## rhombohedral CsGeCl3 [R3m]
r2SCAN+rVV10 results
spontaneous polarisation: 22.5 μC/cm²
switching barrier upper bound: 19.7 meV/atom
polar well depth upper bound: 19.7 meV/atom
ideal switching field upper bound: 7.4 MV/cm
non-polar reference's energy above the crystal: 19.7 meV/atom
experiment: spontaneous polarisation = 15 μC/cm² (perovskite, 298 K, may be a minimum value from hysteresis loops)

## rhombohedral Bi2ZnPdO6 [R3]
DFT-r2SCAN results
spontaneous polarisation: 82.7 μC/cm²
switching barrier upper bound: 73.5 meV/atom
polar well depth upper bound: 2.5 meV/atom
ideal switching field upper bound: 46.4 MV/cm
non-polar reference's energy above the crystal: 2.5 meV/atom

## rhombohedral Sc2AlCrO6 [R3]
r2SCAN+U results
spontaneous polarisation: 82.6 μC/cm²
switching barrier upper bound: 79.0 meV/atom
polar well depth upper bound: 39.6 meV/atom
ideal switching field upper bound: 47.1 MV/cm
non-polar reference's energy above the crystal: 39.6 meV/atom

## CdBeSe2 [Pmc21]
DFT-r2SCAN results
spontaneous polarisation: 59.4 μC/cm²
switching barrier upper bound: 227 meV/atom
polar well depth upper bound: 227 meV/atom
ideal switching field upper bound: 41.7 MV/cm
non-polar reference's energy above the crystal: 227 meV/atom